DFT results

Crystal, Method, Result
Σ7(123) grain boundary in Cu with C at interstitial site 2, "LDA (VASP, on a learned potential's structure)", ΔE_seg per defect -0.932 eV; grain boundary formation energy 0.398 J m⁻²
"a (10-11) grain boundary in Ru with S in hole 1 and S for its tight atom, in a 2-fold cell", PET-MAD (a learned potential), ΔE_seg per defect -0.333 eV; grain boundary formation energy -0.00672 J m⁻²; excess volume per unit grain boundary area 1.17 angstrom